- NaLi3(NH2)4 (space group I-4), holes: HSE06+SOC 900 K Seebeck coefficient when doped to 1e+18 carriers per cubic centimeter 881 μV/K, 900 K Seebeck coefficient when doped to 1e+19 carriers per cubic centimeter 682 μV/K, 900 K Seebeck coefficient when doped to 1e+20 carriers per cubic centimeter 484 μV/K, 900 K Seebeck coefficient when doped to 1e+21 carriers per cubic centimeter 284 μV/K
- CdI2-type Se2Sn, conduction electrons: r²SCAN+SOC (remark: The undoped crystal's own electrons and holes change the coefficient by 10 μV/K or more up to 10¹⁹ per cm³ at 900 K, and the second set's often at heavier doping and lower temperature too. Those values hang on the gap, and on giving electrons and holes the same relaxation time. r2SCAN usually makes a gap too narrow. HSE06 gives these bands a gap of 1.21 eV) 900 K Seebeck coefficient when doped to 1e+18 carriers per cubic centimeter -390 μV/K, 900 K Seebeck coefficient when doped to 1e+19 carriers per cubic centimeter -454 μV/K, 900 K Seebeck coefficient when doped to 1e+20 carriers per cubic centimeter -273 μV/K, 900 K Seebeck coefficient when doped to 1e+21 carriers per cubic centimeter -101 μV/K